First-principles data

r²SCAN+rVV10 run on P-4m2 InGaP2(100) [zincblende (110)] on I-42d ZnGeAs2(110) finished: interface separation work (W_sep) = 1.79 J/m2, distance between the closest film and substrate atoms = 2.32 Å, interface dipole = 0.12 eV
r²SCAN+rVV10 run on P-62m Pd2Si(11-21) on I-42d CuAlTe2(110) (remark: this method failed a lab check: work of separation) finished: interface separation energy = 1.18 J/m2
r²SCAN+rVV10 run on I-42d CuAlTe2 (110) grown on I-42d CdSnP2 (110), coincidence cell 3 finished: interface separation work (W_sep) = 0.69 J/m2, distance between the closest film and substrate atoms = 2.27 Å, interface dipole = -0.13 eV
r²SCAN+rVV10 run on C2/m Ga2O3 (100) grown on F-43m TiNiSn (100) finished: interface separation energy = 0.83 J/m2, shortest nearest-neighbor distance across the interface = 1.95 Å, interface dipole = 0.21 eV
r²SCAN+rVV10 run on P-3m1 Er2O2Se (0001) grown on P4_2/mbc PdSe (100) finished: interface separation energy = 0.75 J/m2, shortest nearest-neighbor distance across the interface = 2.09 Å, interface dipole = -1.09 eV
r²SCAN+rVV10 run on P6_3/mmc AuSn (10-10) grown on I-42d ZnSnAs2 (110) (remark: this method failed a lab check: work of separation) finished: interface separation energy = 1.26 J/m2
r²SCAN+rVV10 run on Fm-3m ThN (100) grown on Pnma Ni2Si (100) finished: interface separation energy = 3.50 J/m2, shortest nearest-neighbor distance across the interface = 1.99 Å, interfacial contact potential = -2.02 eV
r²SCAN+rVV10 run on CoAl(110) on Sr-ended SrHfO3(101) (orthorhombic perovskite structure) (remark: this method failed a lab check: a work of adhesion's change between two substrates) finished: work of interfacial separation per unit area = 1.42 J/m2, work of adhesion (capped at twice the metal surface energy) = 1.42 J/m2, θc = 118 °
r²SCAN+rVV10 run on F-43m BN(110) on F-43m YPtSb(110) finished: interface separation energy = 1.26 J/m2, shortest nearest-neighbor distance across the interface = 2.31 Å, interface dipole = 1.13 eV
r²SCAN+rVV10 run on Fm-3m TaN(100) on Fm-3m PrH2(110) finished: interface separation energy = 1.63 J/m2, shortest nearest-neighbor distance across the interface = 1.93 Å, interfacial contact potential = 1.23 eV
r²SCAN+rVV10 run on P-3m1 HfTe2 (0001) grown on I4_1/amd TbVO4 (110) (remark: this method failed a lab check: work of separation) finished: interface separation energy = 0.23 J/m2
r²SCAN+rVV10 run on Fm-3m InTe (100) grown on Pm-3n Cr3Si (100) finished: interface separation energy = 2.61 J/m2, shortest nearest-neighbor distance across the interface = 2.65 Å, interfacial contact potential = 0.47 eV
r²SCAN+rVV10 run on Immm Rb2PtS2(011) on Fm-3m ZrO2(111) finished: interface separation energy = 0.54 J/m2, shortest nearest-neighbor distance across the interface = 2.81 Å, interface dipole = -1.48 eV
r²SCAN+rVV10 run on Ag(111) on NbC(110) (rock salt structure) finished: work of interfacial separation per unit area = 2.47 J/m2, work of adhesion (capped at twice the metal surface energy) = 2.47 J/m2, θc = 6 °, vertical distance across the interface = 2.30 Å
r²SCAN+rVV10 run on P4/nmm HfSiS (001) grown on Pa-3 MgTe2 (100) (remark: this method failed a lab check: work of separation) finished: interface separation energy = 0.37 J/m2
r²SCAN+rVV10 run on Al (001) deposited on B-terminated aluminium diboride-structured ZrB2 (0001) finished: work of interfacial separation per unit area = 3.81 J/m2, work of adhesion (capped at twice the metal surface energy) = 2.39 J/m2, θc = 0 °, vertical distance across the interface = 1.78 Å